Computed values

arsenic moving along the Si(0)-Si(III)-O linkage at the interface of (110) silicon with SiO2 (total charge +1, model C, entry 9, 2.34 Å Si-Si bond, 134° Si-O-Si angle)
functional: r2SCAN (CP2K, on a learned potential's structure)
ΔE of the hop: 0.885 eV
migration energy barrier: 1.09 eV

oxygen on Os(0001)
functional: HSE06 (VASP)
E_ad of O at 1/4 ML coverage: -2.36 eV
Δφ(θ = 1/4 ML): 0.037 eV

P hopping along Si³⁺-O-Si⁴⁺ at a Si(001)/SiO2 interface, model B (across 2: Si-O-Si 125°) at -1.2% strain
functional: HSE06 hybrid DFT
formation energy referenced to the atom in crystalline Si: 3.97 eV
ΔE of the hop: 0.680 eV

Si-site Se at the junction of amorphous Ti0.50(Si,Ge)0.50 with Si0.5Ge0.5 (sample no. 13, layer 3, site no. 2, local environment: 1 Ge, 3 Si)
functional: a tunnelling model on HSE06 (our DFT code, unrelaxed)
decimal logarithm of the specific contact resistivity in ohm cm²: -9.36